SiO2/4H-SiC(1-100), Si atom (bonded to 1 O at 1.76 Å and 3 C at 1.81 Å; 0.0 Å from the defect's centre; 0.6 Å into the 4H-SiC from the interface) at a Si dangling bond (backed by three C) (charge +1; 0.6 Å into the 4H-SiC from the interface) in a stack by HSE06 (remark: one small model of the interface) => q_IAO(Si) in the ground state 1.27 e
SiO2 on Si(110), Si atom (bonded to 4 Si at 2.37 to 2.54 Å; 1.4 Å from the defect's centre; 0.3 Å into the Si from the interface) at an O vacancy (charge 0; 0.9 Å into the amorphous SiO2 from the interface) in a stack by HSE06 (remark: one small model of the interface) => q_IAO(Si) in the ground state -0.13 e
SiO2/Si0.75Ge0.25(110) stack with the Si0.75Ge0.25 coherently strained to silicon, Si atom (bonded to 4 Si at 2.35 to 2.42 Å; 1.3 Å from the defect's centre; 0.5 Å into the Si0.75Ge0.25 from the interface) at an O vacancy (charge 0; 0.6 Å into the amorphous SiO2 from the interface) in a stack by HSE06 (remark: one small model of the interface) => q_IAO(Si) in the ground state -0.18 e
Al2O3-covered Si(001), Si atom (bonded to 4 Si at 2.35 to 2.36 Å; 5.8 Å from the defect's centre; 7.2 Å into the Si from the interface) at interstitial H (charge -1; 7.4 Å into the Si from the interface) in a stack by HSE06 (remark: one small model of the interface) => q_IAO(Si) in the ground state 0.00 e